Calculated properties

free-standing (110) slab of polar orthorhombic (Pca21) HfO2 with 10 cation layers, polar axis ∥ c, adsorbate-free by r2SCAN+rVV10 (remark: not checked against measurements) -> fraction of the bulk polar displacement present at the slab centre, along the bulk polar direction 100 %, magnitude of the in-plane relative cation–anion displacement in the middle of the slab 0.287 angstrom, out-of-plane cation–anion polar displacement magnitude δ_⊥ at the film center 0.000 angstrom
amorphous mixed oxide of indium, gallium and zinc in the atomic proportions 3:1:1, Ga atom (bonded to 4 O at 1.79 to 1.87 Å), no defects, quench #4 by r2SCAN with semicore states (remark: such values missed their lab check; a learned potential made the glass) -> C_Q (e²qQ/h) of ⁷¹Ga -19.7 MHz